We ran GGA-PBE on the (110) HgTe surface (F-43m) and found that its γ_surf is 0.11 J/m^2.